## Ti8Si (space group No. 12), (31-3) slab
PBEsol results
surface energy γ: 2.14 J/m^2

## YZr4Ru5 (space group R-3m), (11-20) surface
r2SCAN results
surface energy γ: 2.21 J/m^2

## Sc4CSb2 (space group No. 139), (001) slab
r2SCAN+rVV10 results
surface energy γ: 0.75 J/m^2

## ZnSnO2 (space group No. 12), (20-1) slab
r2SCAN results
surface energy γ: 0.12 J/m^2

## HfBe2 (space group No. 191), (11-22) slab
r2SCAN+rVV10 results
surface energy γ: 2.53 J/m^2

## Ag4Hg3Sn2Se9 (space group No. 1), (11-1) slab
r2SCAN+rVV10 results
surface energy γ: 0.41 J/m^2

## Zr3BiN (space group Cmcm), (131) surface
r2SCAN results
surface energy γ: 1.19 J/m^2

## Ca3Al2O6 (space group No. 146), (10-11) slab
r2SCAN+rVV10 results
remark: may be polar
surface energy γ: 1.62 J/m^2

## Ca2Cu2Ag (space group No. 65), (041) slab
r2SCAN results
surface energy γ: 0.73 J/m^2

## Cr2B (space group Fddd), (013) surface
r2SCAN results
surface energy γ: 3.14 J/m^2

## Ca3Ga3Si2 (space group Cmcm), (114) surface
r2SCAN results
surface energy γ: 0.70 J/m^2

## Mg3MoO6 (space group No. 148), (01-12) slab
r2SCAN results
surface energy γ: 1.10 J/m^2

## BaTi5O11 (space group No. 14), (011) slab
r2SCAN+rVV10 results
surface energy γ: 1.06 J/m^2

## Mg5SeS4 (space group No. 139), (114) slab
r2SCAN results
surface energy γ: 0.61 J/m^2

## SrGd2BeO5 (space group Pna21), (100) surface
r2SCAN results
remark: may be polar
surface energy γ: 1.50 J/m^2

## Ba3In4Bi4 (space group No. 71), (012) slab
r2SCAN+rVV10 results
surface energy γ: 0.54 J/m^2

## CrMoO4 (space group Cmmm), (130) surface
r2SCAN results
surface energy γ: 1.34 J/m^2

## PbTi7O16 (space group No. 1), (012) slab
r2SCAN results
surface energy γ: 0.94 J/m^2

## chalcopyrite ZnSnSb2, (101) slab
r2SCAN results
surface energy γ: 0.59 J/m^2

## YCo2Si2 (space group No. 139), (105) slab, spin-unpolarized
r2SCAN results
surface energy γ: 2.01 J/m^2

## defect chalcopyrite CdGa2S4 (space group No. 82), (211) slab
r2SCAN results
surface energy γ: 0.58 J/m^2

## Ag2SnTeSe2 (space group No. 36), (010) slab
r2SCAN+rVV10 results
remark: perhaps lowered by a distortion
surface energy γ: 0.31 J/m^2

## Li2SnSe3 (space group No. 9), (110) slab
r2SCAN+rVV10 results
surface energy γ: 0.42 J/m^2

## ScZr2Co (space group Pnma), (111) surface, no spin
r2SCAN results
surface energy γ: 1.71 J/m^2

## Pt5B2 (space group No. 15), (311) slab
r2SCAN+rVV10 results
remark: perhaps lowered by a distortion
surface energy γ: 1.80 J/m^2

## Zr4AgN2 (space group No. 63), (011) slab
r2SCAN results
surface energy γ: 1.88 J/m^2

## AgCu2GeTe4 (space group I-42m), (112) surface
r2SCAN+rVV10 results
surface energy γ: 0.53 J/m^2

## LaMg2Si2 (space group P4/mmm), (102) surface
r2SCAN results
surface energy γ: 1.19 J/m^2

## YZrRu2 (space group No. 123), (210) slab
PBEsol results
surface energy γ: 2.21 J/m^2

## DyFe2SiC (space group No. 63), (111) slab
r2SCAN results
surface energy γ: 2.13 J/m^2

## LaMgAuP2 (space group No. 156), (0001) slab
r2SCAN results
remark: may be polar
surface energy γ: 0.77 J/m^2

## Tl2ZnSnSe4 (space group No. 121), (100) slab
r2SCAN results
surface energy γ: 0.20 J/m^2